First-principles data

- Hf2ZrGeSe8 (R3m): PBEsol density of electronic states g(E) within roughly 0.4 eV on either side of the Fermi level 0.334 states/eV per atom
- monoclinic WVO<sub>4</sub> (tungsten vanadium oxide) (No. 10), +0.75% uniaxial strain along [001]: PBE density of electronic states g(E) within roughly 0.4 eV on either side of the Fermi level 0.467 states/eV per atom, maximum atom-resolved spin moment 1.310 μ_B, E<sub>strained</sub> − E<sub>unstrained</sub> 0.343 meV atom⁻¹, uniaxial stress (+ tensile, − compressive) 1.360 GPa
- monoclinic SbP<sub>5</sub>As<sub>6</sub> (No. 8): PBE density of electronic states g(E) within roughly 0.4 eV on either side of the Fermi level 0.154 states/eV per atom
- monoclinic Co<sub>4</sub>GeSi<sub>3</sub> (No. 4), +1.5% uniaxial strain along [001], other dimensions held: PBEsol (remark: doubtful) density of electronic states g(E) within roughly 0.4 eV on either side of the Fermi level 0.385 states/eV per atom